Q: What does ωB97M-V/SMD//B3LYP-D4 give for neutral aqueous hydrolysis of Si(OH)3–OSi(OH)3 (a cluster mimicking SiO2) at the Si–O bond (associative pathway in pure water, 6 extra explicit H2O) (remark: this method missed its lab check; the change with temperature is unreliable)?
A: The maximum Gibbs energy rise from the reactants or any minimum to a later transition state at 80 °C is 79.7 kJ mol⁻¹, the per-bond log10 TST rate (rate in s⁻¹) in water alone at T = 80 °C is 1.1, the maximum Gibbs energy rise from the reactants or any minimum to a later transition state at 160 °C is 99.2 kJ mol⁻¹ and the per-bond log10 TST rate (rate in s⁻¹) in water alone at T = 160 °C is 1.0.